gaseous Pt(CO), name: carbonylplatinum by ωB97M-V//ωB97X-D3(BJ) -> Pt 6s contribution to the orbital occupied by the extra electron at the optimized anion geometry 43 %, C 2s contribution to the orbital occupied by the extra electron at the optimized anion geometry 15 %, Pt 5d contribution to the orbital occupied by the extra electron at the optimized anion geometry 11 %, added-electron orbital character not attributable to occupied free-atom shells (geometry-optimized anion) 31 %, rms radius of the added electron's orbital at the anion equilibrium geometry 2.1 Å